Calculated properties

| formula | space group | system | theory | remark | result |
|---|---|---|---|---|---|
| (110)-oriented Mg3La4Sc surface | #123 | 8.2 Å thin film | DFT-r2SCAN | - | nearest-neighbor distance averaged over all atoms 3.305 Å; distance between the top and bottom atomic planes of the slab 5.677 Å; closest atom–atom distance 3.029 Å |
| In2AlSb3 | #36 | - | DFT-PBEsol | - | D(E) averaged from about 0.4 eV below to about 0.4 eV above E_F 0.355 states/eV per atom |
| (010)-oriented IrCuB surface | #43 | 9.9 Å thin film | DFT-PBEsol | - | γ_surf 2.13 J m-2 |
| (11-20)-oriented Au2SnBi surface | #187 | 4.5 Å thin film | DFT-r2SCAN | - | nearest-neighbor distance averaged over all atoms 2.729 Å; distance between the top and bottom atomic planes of the slab 2.897 Å; closest atom–atom distance 2.700 Å |
| Nb6Mo5Co | Immm | (001) surface, 13.5 Å film | DFT-PBEsol | - | D(E) averaged from about 0.2 eV below to about 0.2 eV above E_F 0.910 states/eV per atom |
| (11-20)-oriented CaZrP2 surface | #160 | 9.4 Å thin film | DFT-HSE06 | - | E_vac − E_CBM 3.77 eV |
| (100)-oriented MgZn2S2Se surface | #44 | 7.8 Å thin film | rev-vdW-DF2 | - | ionization energy 6.13 eV |
| (110)-oriented full-Heusler Co2MnGa surface | - | 6.0 Å thin film | DFT-PBEsol | - | magnetic moment 1.14 μB/atom |
| Ga2AlAsSe3 | Cm | (010) surface, 3.9 Å film | DFT (LDA) | - | ionization energy 5.94 eV |
| inverse Heusler Mn2CoGe | F-43m | - | MS-PBEl | doubtful | D(E) averaged from about 0.4 eV below to about 0.4 eV above E_F 0.459 states/eV per atom; spin polarization ratio near the Fermi energy 90.77 %; highest spin magnetic moment among all atomic sites 2.984 μB |
| GeSi5 | #31 | N on the Ge site, substitution level 1/4 | DFT-r2SCAN | - | theoretical HOMO-LUMO gap 0.000 eV |
| NbWS2Te2 | - | neutral W vacancy in a sheet, 36-atom supercell | SOGGA | - | electron work function 4.95 eV |
| Sc2ZrAlC | #123 | - | DFT-r2SCAN | - | a 4.471 Å; lattice constant c 4.551 Å |
| (11-20)-oriented Ti3MoC4 surface | #166 | 4.6 Å thin film | DFT-HSE06 | - | electron work function 4.20 eV |
| Pd7Au3 | #12 | - | DFT-r2SCAN | - | closest atom–atom distance 2.785 Å |
| (010)-oriented Sc2Ge2Se5 surface | #8 | 8.2 Å thin film | DFT-r2SCAN | - | ionization energy 5.25 eV |
| Mg3Cu8In | P3m1 | Sn substituting for Mg (next to 12 Cu, 1 In and 3 Mg), 1 in 9 | PET-OMat-S (machine-learned potential) | - | substitution energy 0.31 eV |
| RuPt9Pd2 | P4/mmm | Al substituting for Pt (site 1 of 4), 1 in 18 | DFT-r2SCAN | - | D(E) averaged from about 0.4 eV below to about 0.4 eV above E_F 1.186 states/eV per atom |
| Ti12PtIn3 | #123 | neutral In vacancy (site 2 of 2), 32-atom supercell | MS-PBEl | - | D(E) averaged from about 0.4 eV below to about 0.4 eV above E_F 1.411 states/eV per atom |
| Bi5Sb3O14 | #2 | - | DFT-PBEsol | - | strong-absorption onset (α = 10 μm⁻¹) 2.744 eV; optical reflectivity at a wavelength of 589 nm 20.46 %; RI at 589 nm 2.622; extinction coefficient at 589 nm 0.259; RI at 193 nm 2.182; extinction coefficient at 193 nm 1.565 |
| cobalt distannide | #140 | - | HISS | - | D(E) averaged from about 0.4 eV below to about 0.4 eV above E_F 0.298 states/eV per atom |
| WMoSe2Te2 | #12 | two-dimensional (2D) nanosheet, number of layers: 2 | r²SCAN+D3(BJ) | - | theoretical bandgap 0.86 eV |
| BaNiSi | P4/nmm | (100) surface, 10.0 Å film | DFT-r2SCAN | - | γ_surf 0.80 J m-2 |
| (100)-oriented Y3Ir surface | #62 | 10.7 Å thin film | TM | doubtful: it includes the strain energy of another functional's geometry | γ_surf 1.49 J m-2 |